Calculated properties

## bare Co(0001) slab, C atom (in CH3Al; bonded to 3 H and Al) of reacted AlMeCl2 (split into CH3Al (on Co) and 2 × Cl (on Co)), at a coverage of 1.19/nm²
r2SCAN ΔSCF on r2SCAN+rVV10 geometries results
remark: not checked against measurements; other products may be lower
initial-state part of the C 1s shift (relative to C bonded to 3 H and Al in gaseous AlMeCl2, after adding the adsorbate-free surface's work function): 0.17 eV

## NiAl [Pm-3m], dissolved Ca, rich limits set by the pure elements or spontaneous vacancies, ignoring other compounds
PBEsol on r2SCAN geometries results
remark: the same calculation in r2SCAN missed its lab check
equilibrium activation energy for diffusion by the Al vacancy mechanism, relative to its most stable site (Ni-rich limit): 2.57 eV
equilibrium activation energy for diffusion by the Al vacancy mechanism, relative to its most stable site (Al-rich limit): 3.69 eV

## a-InGaZnO (In:Ga:Zn = 1:4:1), Ga atom (bonded to 4 O; 3.74 Å from the defect) at an O vacancy holding one H (charge +1; as H on metal; the missing O was bonded to 1 In, 1 Ga and 1 Zn; nearest metals Ga at 1.9 Å, In at 2.2 Å, Zn at 2.2 Å, Ga at 3.4 Å and Ga at 3.6 Å)
HSE06 on r2SCAN geometries results
remark: such values missed their lab check; a learned potential made the glass
gallium-71 quadrupolar coupling C_Q: -12.2 MHz

## a-InGaZnO (In:Ga:Zn = 3:1:2), In atom (bonded to 5 O; to 6 O without the defect; 3.13 Å from the defect) at an O vacancy with one H 2.8 Å away (charge -1; as H on metal; the missing O was bonded to 1 In, 1 Ga and 2 Zn; the metals nearest to the vacant site are Ga at 1.5 Å, In at 1.8 Å, Zn at 2.7 Å, Zn at 2.9 Å and Zn at 3.0 Å)
HSE06 on r2SCAN geometries results
remark: such values missed their lab check, which had only other elements; a learned potential made the glass; it may ionize in a larger cell; metals trap two of the electrons, and in HSE06 such forms are almost never as stable as charge +1
quadrupole coupling constant C_Q of ¹¹⁵In: -457 MHz

## reaction TaH(NH2)Cp2* → Ta(NH2)Cp2* + H* on N-terminated ε-TaN(10-11)
harmonic transition-state theory on r2SCAN+rVV10//rev-vdW-DF2 results
remark: the same calculation in rev-vdW-DF2 missed its lab check on barriers
log10(k_rev/s⁻¹) at 300 °C, per site at unit coverages: 1.7

## N-decorated O vacancy near the interface of amorphous La2O3 on amorphous SiO2, at a depth of 1.8 Å in amorphous La2O3 from interface 1
r²SCAN results
remark: one site in one model; the passivant doesn't stay bonded at the defect; the defect moves or rebonds away from this site; includes a wider rearrangement of the stack; an unsure charge correction; its depth differs with its charge; the same calculation in HSE06 missed its lab check
(+5/+4) charge transition level above the a-La2O3 VBM: 0.94 eV

## reaction SiCH3* → CH3* + Si* on Si-terminated NiSi2(111) precovered with 5.2 CH3 per nm², surface cell area 1.15 nm²
r2SCAN+rVV10//rev-vdW-DF2 results
remark: not checked against measurements
reaction energy for separately adsorbed reactants and products: -0.13 eV

## 4H-SiC, Cl–Ti complex (Cl_{C}–Ti_{Si}), 4H polytype, charge -1, spin 1, on the quasi-cubic site of C and the quasi-cubic site of Si, about Cs symmetry, nucleus: Si with 4 C at 1.81 to 1.91 Å, 3.17 Å from the atom with the most spin, mean of 2 alike
DD-PBE0 on HSE06 geometries results
remark: the isotropic part lacks core polarization
A_iso(²⁹Si): -8.13 MHz
A_dip(²⁹Si) (A∥ = A_iso + 2A_dip): -0.53 MHz